| crystal | space group | functional | volume per atom [Å^3/atom] |
|---|---|---|---|
| Ca1 In3 | Pm3̄m | PBEsol | 24.9 |